When an O atom (bonded to 2 In and 1 Ga; 2.29 Å from the defect) at an O vacancy (charge +2; the missing O was bonded to 3 In and 1 Zn; nearest metals In at 2.2 Å, In at 2.3 Å, In at 2.6 Å, Zn at 2.7 Å and Ga at 3.1 Å) in a-InGaZnO4 cooled at a rate of 3 × 10¹² K/s is calculated with LAK on r²SCAN geometries (remark: such values missed their lab check; a learned potential made the glass), the electric quadrupole coupling constant C_Q of the O-17 nucleus is 5.51 MHz.